First-principles data

| compound | space group | system | theory | remark | result |
|---|---|---|---|---|---|
| periclase (MgO) | - | F–vacancy complex (F_O–V_Mg), charge state 0, S = 1/2, approximately C_4v symmetry | HSE06 | HSE06, which gave the structure, may spread the hole too far | total spin population on the F atoms 0.00 electrons; total spin population on the Mg atoms -0.02 electrons; total spin population on the O atoms 1.02 electrons |
| amorphous indium gallium zinc oxide with an atomic ratio of In:Ga:Zn = 3:1:2 | - | O atom (bonded to 4 In; 3.91 Å from the defect) at interstitial H (charge -1; as H on metal; nearest metals In at 1.9 Å, In at 2.0 Å, Zn at 2.3 Å, Zn at 2.8 Å and In at 3.2 Å) | r2SCAN | not checked against measurements; a learned potential made the glass; usually not the lowest form at this charge; without the cell's charged background, about 0.2 eV higher per unit of positive charge; with the core hole its sign may differ | initial-state chemical shift of the O 1s binding energy from its mean in the defect-free film -0.19 eV; O 1s binding energy shift in the initial-state approximation, relative to the same atom without the defect -0.12 eV |
| InGaZnO₄ (amorphous) | - | O atom (bonded to 1 In, 1 Ga and 1 Zn; 3.28 Å from the defect) at interstitial H (charge -1; as a hydroxyl; nearest metals Ga at 2.6 Å, Ga at 2.7 Å, In at 2.9 Å, Ga at 3.0 Å and Ga at 3.4 Å) | r2SCAN | such values missed their lab check; a learned potential made the glass; metals trap two of the electrons, and in HSE06 such forms are almost never as stable as charge +1; includes a lasting rearrangement of the glass | NQCC C_Q for ¹⁷O 5.50 MHz; quadrupolar asymmetry parameter ηQ 0.35 |
| amorphous In-Ga-Zn oxide (In:Ga:Zn = 1:4:1) | - | Ga atom (neighbours O at 1.86, 1.88, 1.94 and 2.17 Å; H at 1.64 Å; nearest metal Ga at 3.00 Å; 1.64 Å from the defect) at an O vacancy holding one H (charge -1; as H on metal; the missing O was bonded to 1 In and 2 Ga; nearest metals In at 1.8 Å, Ga at 1.8 Å, Ga at 2.4 Å, Ga at 3.2 Å and Ga at 3.3 Å) | HSE06 on r2SCAN geometries | such values missed their lab check; a learned potential made the glass; metals trap two of the electrons, and in HSE06 such forms are almost never as stable as charge +1 | ⁷¹Ga quadrupole coupling constant (C_Q) -16.4 MHz; quadrupolar asymmetry parameter ηQ 0.78 |
| reaction IrCp(CO)2* + O* → Ir(cyclo[CCHCHCHCH])(CO)2* + OH* on Ir(111) precovered with 7.4 O per nm² | - | A = 1.61 nm² | RPBE//rev-vdW-DF2 | - | ΔE‡ from the separately adsorbed reactants 1.98 eV |
| 4H-SiC | #186 | Mg–Si complex (Mg_Si–Si_C), most favourable atomic arrangement for each defect charge | HSE06 | not checked against measurements | hydrostatic strain-induced shift in formation energy for charge state q = 0 at ΔV/V = -1.5% 388 meV; hydrostatic strain-induced shift in formation energy for charge state q = 0 at ΔV/V = +1.5% -386 meV; strain-induced shift in formation energy under +2% in-plane biaxial strain on (001), charge state q = 0 -1410 meV; ΔE_form (-1% strain, uniaxial stress ∥ [100], q = 0, most stable orientation) 282 meV; ΔE_form (+1% strain, uniaxial stress ∥ [100], q = 0, most stable orientation) -287 meV |
| La/Mo co-substituted Pca2₁ ZrO₂ (La on 12.5% of cation sites, Mo on 6.25% of cation sites) | - | at zero stress, single quasirandom Zr₂₆La₄Mo₂O₆₄ supercell without domain walls, tensor axes: 1 long axis, 3 along P (P = 0 in fluorite) | LDA | not checked against measurements | stress-form piezoelectric constant (e33) -2.14 C/m2; stress-form piezoelectric constant (e31) -0.85 C/m2; stress-form piezoelectric constant (e32) -0.77 C/m2; stress-form piezoelectric constant (e15) 0.03 C/m2; stress-form piezoelectric constant (e24) 1.19 C/m2 |
| 5.6 HCl/nm² adsorbed on hydroxylated monoclinic ZrO₂(001) with an initial bridging-OH coverage of 7.5 nm⁻² | - | cell area 1.07 nm² | r2SCAN+rVV10 | a rebuilt layer, which a real surface needn't reach | q_Zr from Bader analysis before modification, averaged over surface Zr that will bond to 1 added Cl 2.68 e; mean Bader charge of surface Zr bonded to 1 added Cl, after modification 2.68 e; initial mean bond distance to back-bonded O neighbors, intact bonds, for surface Zr that takes up 1 added Cl 2.170 Å; mean bond distance from surface Zr carrying 1 added Cl to its back-bonded O neighbours, intact bonds, after modification 2.135 Å |